First-principles data

PbPdSr in Pnma, (2 1 0) surface plane | r2SCAN | surface energy 0.65 J/m2
rhombohedral Bi$_{2}$Se$_{3}$ in R$\bar{3}$m | HSE06 | calculated band gap 0.82 eV; vs observed: band gap = 0.3 eV (298 K)
GeLi$_{4}$O$_{4}$ in Cmcm | HSE06 | calculated band gap 6.19 eV
NaCl-type BaTe | PBEsol | calculated least direct gap 1.82 eV
AlHo$_{3}$S$_{6}$ in Cmc2$_{1}$ | r2SCAN+rVV10 | volume 22.2 Å³/atom
TlCoF5 in C2/c | r2SCAN | net moment 0.00 μB/atom
AlSb in P63/mmc | r2SCAN+rVV10, with independent particles | film's extinction coefficient k at 193 nm 2.49 | film's refractive index n at 193 nm 0.57
In$_{2}$Ni$_{2}$Sc in P$\bar{3}$m1 | r2SCAN | net moment 0.00 μB/atom
ordered In$_{0.75}$Al$_{0.25}$P in P$\bar{4}$3m | AMSET without the carriers' screening of phonons (r2SCAN's bands fitted to HSE06's, with spin-orbit coupling) | Seebeck coefficient with 10¹⁹ electrons per cm³ at 900 K by AMSET -222 μV/K | rate at which polar phonons scatter electrons in the pure crystal at 900 K 49.9 per ps | share of polar phonons in the pure crystal's scattering of electrons at 900 K 96 % | conductivity with 10¹⁹ electrons per cm³ at 900 K by AMSET 192 S/cm
Lu2O3 in Ia-3 | r2SCAN | net moment 0.00 μB/atom
GeTaTm in P4/nmm | r2SCAN | shear modulus 62 GPa | Young's modulus 160 GPa
Cu$_{2}$Nb$_{2}$O$_{7}$ in C2/c | r2SCAN+U | largest atomic moment 0.71 μB | magnetisation 0.00 T | lead of parallel spins over the best other order -5 meV per magnetic atom
cubic BaNbO$_{3}$ | r2SCAN | root-mean-square Fermi velocity 6.82 10⁵ m/s | plasma frequency along a 4.69 eV | plasma frequency along b 4.69 eV | plasma frequency along c 4.69 eV
BaFSe in C2/m | r2SCAN, for its lowest face | surface energy 0.35 J/m² | ionisation energy of the face 4.34 eV
AgAl$_{3}$As$_{2}$Te$_{2}$ in Cm | HSE06 | calculated least direct gap 0.87 eV | calculated band gap with spin-orbit coupling 0.79 eV
Y6WO12 in R-3 | G0W0 with spin-orbit coupling | calculated band gap 5.08 eV
Al$_{2}$Cu$_{5}$Pd in P$\bar{4}$m2 | r2SCAN | volume 12.5 Å³/atom
K$_{3}$P in P6$_{3}$/mmc | r2SCAN's bands fitted to HSE06's (with spin-orbit coupling) | band gap of the bands used, in HSE06 with spin-orbit coupling 0.99 eV
AsCuTe in Pnma, (2 0 1) surface plane | r2SCAN+rVV10 (remark: perhaps lowered by a distortion) | surface energy 0.52 J/m2
As$_{3}$RbSn$_{3}$ in Pnma | r2SCAN+rVV10 | bulk modulus 24 GPa
O$_{4}$Rb$_{2}$W in C2/m | phonons at Γ and the response to a field (r2SCAN) | static permittivity, as AMSET was given it 6.2 | polar phonon's effective energy 22 meV
AgSr$_{3}$ in Pnma | r2SCAN | volume 43.0 Å³/atom
Sc2SnTe4 in C2/m, (100) surface | r2SCAN+rVV10 | surface energy 0.28 J/m2
CrMoO$_{4}$ in Cmmm | r2SCAN | volume 10.4 Å³/atom
Cr$_{11}$Mo$_{5}$ in Pm, (1 0 0) surface plane, no spin | LDA | surface energy 3.66 J/m2
CW$_{2}$ in Pbcn | r2SCAN | net moment 0.00 μB/atom
MoF3 in R-3c | r2SCAN+U | energy of formation -2.79 eV/atom
MnFe2Ga3 in P4/mmm | r2SCAN | energy of formation -0.13 eV/atom
YAgO2 in P63/mmc | r2SCAN | energy of formation -2.48 eV/atom
ordered MoTe$_{0.5}$S$_{1.5}$ in P3m1 | vdW-DF-cx | energy of formation -0.75 eV/atom
orthorhombic O$_{4}$SnW | r2SCAN | electrons' distance to the next band at their edge 0.05 eV | holes' least distance to the next band, among the states near their edge 0.00 eV | hole mass in the lightest direction 2.41 mₑ | hole mass in the heaviest direction 4.21 mₑ | distance from the holes' edge to the other spin's 0.00 eV | holes' distance to the next band at their edge 0.18 eV
ordered Mg$_{0.5}$Cd$_{0.5}$Te in R3m | HSE06 | calculated band gap 2.22 eV